Calculated properties

a free-standing (010) film of 6 cation layers cut from monoclinic (P21/c) HfO2, in-plane lattice relaxed, with areas as cut, bare / r2SCAN+rVV10 (remark: the same calculation in HSE06 missed its lab check; the k-mesh can miss a band edge) / ionization energy from the bulk VBM averaged over both surfaces 8.25 eV
isolated slab with 6 metal-atom layers built from bulk P42/nmc Hf₀.₅Zr₀.₅O₂ in the (101) orientation, bare 1×2 slab, Hf and Zr on alternating cation planes, indices based on a 3.6 × 3.6 × 5.2 Å unit cell / one-shot HSE06 on r2SCAN+rVV10 orbitals and geometries (remark: not checked against measurements; the k-mesh can miss a band edge) / E_vac − E_VBM at the surface with the higher E_vac 8.03 eV / E_vac − E_VBM at the surface with the lower E_vac 7.99 eV / electron affinity (EA) at the higher-vacuum-level face 2.21 eV / electron affinity relative to the lower of the film's two vacuum levels 2.18 eV / calculated energy gap (counting any surface states) 5.82 eV
a free-standing (010) film of 8 cation layers cut from antipolar orthorhombic (Pbca) ZrO2, indexed on a 10.1 × 5.3 × 5.1 Å cell, bare / one-shot HSE06 on r2SCAN+rVV10 orbitals and geometries (remark: this method missed its lab check; the k-mesh can miss a band edge) / ionization energy from the bulk VBM averaged over both surfaces 9.68 eV